{"formula": "SrZrO3", "sg": "Pnma", "xc": "r2SCAN, of the electrons alone, at long wavelengths", "index of refraction": 2.061, "birefringence δ": 0.009}
{"formula": "BaYIO6", "sg": "P312, No. 149", "xc": "r2SCAN, of the electrons alone, at long wavelengths", "index of refraction": 1.773, "birefringence δ": 0.122}
{"formula": "CuInCl2", "sg": "I-4m2, No. 119", "xc": "r2SCAN, of the electrons alone, at long wavelengths", "index of refraction": 2.441, "birefringence δ": 0.078}
{"formula": "Rb2SrSb2O7", "sg": "I4/mmm", "xc": "r2SCAN, of the electrons alone, at long wavelengths", "index of refraction": 1.920, "birefringence δ": 0.093}